Crystal  Symmetry  Case  Theory  Remark  Work function φ [eV]
cubic MgYPdAu  F4̄3m  (110)-oriented surface, 7.2 Å slab  rMS-RPBEl  -  3.29
MgRuIrSn  F-43m  (110) surface, 8.9 Å film  SG4  -  4.45
tetragonal Ca₂Mg₃La  P4/mmm  (110)-oriented surface, 11.0 Å slab  r2SCAN meta-GGA  -  3.02
monoclinic Ni₅Cu₆  C2/m  (100)-oriented surface, 12.2 Å slab  DFT-LDA  -  5.00
MnFe2Ni  P3m1  (11-20) surface, 3.7 Å film  DFT (PBEsol)  doubtful: the cells may differ in a second way, such as a distortion that only some of them made, so their differences needn't come from the stated change  4.10
LaAuGe  -  thin film exposing the (112̄0) face, film thickness ~9 Å, plane indexed on the ordered lattice, Cu replacing the outermost Au atoms  HISS  -  3.39
orthorhombic Sc₂Zn  Pnma  (100)-oriented surface, 12.3 Å slab  HSE06 hybrid DFT  -  2.98
orthorhombic Au₃Ag₄  Immm  (010)-oriented surface, 8.2 Å slab  HSE12s  -  4.30
Sc3CuO  Cmcm  (110) surface, 9.4 Å film  DFT (PBEsol)  -  3.13
trigonal Zr₂O  P3̄m1  (112̄0)-oriented surface, 8.2 Å slab  r2SCAN meta-GGA  -  2.95
monoclinic Pd₇Al₃  C2/m  (110)-oriented surface, 15.4 Å slab  r²SCAN+D3(BJ)  -  4.59
tetragonal TiWN  I4₁md  (110)-oriented surface, 8.9 Å slab  DFT (PBEsol)  -  3.63